Q: What does mTASK give for BaCaSiS4 (P2_1/m)?
A: The electron band mass is 0.81 mₑ.

Q: What does r²SCAN+D3(BJ)-ATM give for Mg3CdSTe3 (R3m)?
A: The electron band mass is 0.21 mₑ.

Task: estimate the HSE06 hybrid DFT result for BaGaAlS4 (P4/nbm).
Answer: electron band mass 0.39 mₑ

Q: What does BLYP give for CsTlIn2Cl4 (P2/m) (remark: doubtful)?
A: The electron band mass is 0.52 mₑ.